| crystal | case | theory | remark | effective phonon energy (charge 0, along the 0/-1 configuration coordinate) [meV] | relaxation energy (charge -1, from the geometry of charge 0) [eV] | Huang Rhys factor (charge -1, from the geometry of charge 0) | effective phonon energy (charge -1, along the 0/-1 configuration coordinate) [meV] | emission width at 0 K (electron capture at charge 0) [eV] |
|---|---|---|---|---|---|---|---|---|
| gallium nitride (GaN) | Cd_{Ga}, overall spin moment 1 μB when the defect charge is 0, 0 μB when it is -1 | DD-r²SCAN | such values missed their lab check | 31 | 0.50 | 11 | 39 | 0.40 |
| silicon (Si) | In_{Si}, overall spin moment 1 μB when the defect charge is 0, 0 μB when it is -1 | HISS | such values missed their lab check | 24 | 0.17 | 5.8 | 30 | 0.17 |